compound; space group; system; functional; remark; calculated bandgap energy [eV]; observed
InGaAlAs3; P3m1; +3% uniaxial strain along [0001], other dimensions held; PBEsol+D3(BJ); doubtful: the gap is so narrow that the bands may be crossed or inverted; 0.10; -
CdSiPAs; I212121; -; r²SCANh; -; 1.96; -
ordered Ba0.25Sr0.5Ca0.25Se; P2/m; -; DD-r²SCANH; -; 3.64; -
SrAg2Y; Fm-3m; -; rMS-RPBEl; -; 0.00; -
epsilon-Ag3Sn; -; +1.5% uniaxial strain along [010], other dimensions held; HISS; -; 0.00; unstrained Ag3Sn (Pmmn): band gap 0 eV (a metal, no gap)
ordered Mg0.4Zn0.6Se0.8Te0.2; R3m; -; HSE06; -; 1.54; -
IrWO4; I41md; -; vdW-DF-C09; -; 0.00; -
NiCo3; Pm-3m; on the lattice of MoCo3; r²SCAN+SOC; -; 0.00; -
NaTlSe2S; Cm; -; HSE06; -; 1.23; -
PdCo8; I4/mmm; +3% biaxial strain in the (001) plane; HSEsol; -; 0.00; -
YSeF; Pnma; -; PBEsol; -; 2.36; -
NaIrS2; R3m; -; GW (G0W0@r²SCAN); -; 1.77; -
Cs2SnHgBr6; R-3; +3.6% biaxial strain in the (0001) plane, other dimensions held; HISS; -; 1.22; -
ordered NbSe1.5Te0.5; P-6m2; -; PBEsol; -; 0.00; -
ordered In1.5Ga0.5S2Te; Cm; -; HISS; -; 0.78; -
Y2Ge2O7; C2/m; -; LDA; -; 3.95; -
2H-ZnS; -; +1.5% shear strain between [0001] and [11-20]; WC; -; 2.34; unstrained ZnS (2H, P63mc): band gap 3.91 eV (2 K, gap at Gamma)
ordered In0.25Ga0.5Al0.25P0.5As0.5; Cm; -; GW (G0W0@HSE06); -; 1.99; -
MAX-phase Mo2GaC; -; -; PBEsol+DMFT; -; 0.00; band gap 0 eV (MAX phase, a metal, no gap)
B5PAsSb3; Imm2; at 1 GPa; HISS+SOC; -; 0.91; -
ordered Ba1.5Sr0.5ZnPSb; Pm; on the lattice of Ba3SrZn2As2Sb2; MGGAC; -; 1.02; -
ordered Mg0.2Zn0.8S0.6Se0.4; R3m; +3.6% uniaxial strain along [1-100]; GW (G0W0@r²SCAN); -; 2.84; -
A-type Y2O3; P-3m1; +2.4% biaxial strain in the (0001) plane; LDA; -; 3.91; unstrained Y2O3 (Ia-3): band gap 5.6 eV (approximate)
BiSbSeTe2; P2/m; -; HSE06+D3(BJ); -; 0.20; -
anti-Ruddlesden–Popper Ca4As2O; I4/mmm; on the lattice of Ca4P2O; HSE06; -; 1.85; -
In4BAs2PSb2; Cm; -2.4% biaxial strain in the (001) plane, other dimensions held; r²SCAN; -; 0.22; -
Cs2BaSn2Te4; C2/m; -; DD-RSH-CAM; -; 1.28; -
GaP; -; -; HSE06; -; 2.27; band gap 2.25 eV (p-type)
ordered Mg0.5Zn0.5O; I41/amd; at 7.5 GPa; TPSSh; -; 3.15; Mg0.5Zn0.5O (alloy): band gap 4.5 eV (film)
MgCu5; Cmmm; on the lattice of MgNi5; LDA; -; 0.00; -
CaPt2Ge2; I4/mmm; -; HSE06; -; 0.00; -
SrCaAuAs; F-43m; on the lattice of SrCaAuSb; MS2; -; 0.50; -